DFT results

r2SCAN meta-GGA predicts that a nearest-neighbor N<sub>i</sub>–N<sub>i</sub> pair in 4H-CSi (4H phase, q = 0, C lattice site with 4 C–Si distances of 1.89 Å) (remark: such values missed their lab check) has a C 1s binding energy shift relative to defect-free bulk in the initial-state approximation (single atom 1.0 Å from the defect centre) of 1.53 eV, a C 1s binding energy shift relative to defect-free bulk in the initial-state approximation (single atom 2.5 Å from the defect centre) of 0.58 eV, a C 1s binding energy shift relative to defect-free bulk in the initial-state approximation (single atom 2.6 Å from the defect centre) of -0.31 eV, a C 1s binding energy shift relative to defect-free bulk in the initial-state approximation (single atom 2.7 Å from the defect centre) of 0.00 eV, a C 1s binding energy shift relative to defect-free bulk in the initial-state approximation (single atom 3.2 Å from the defect centre) of -0.35 eV and a C 1s binding energy shift relative to defect-free bulk in the initial-state approximation (single atom 3.4 Å from the defect centre) of -0.32 eV.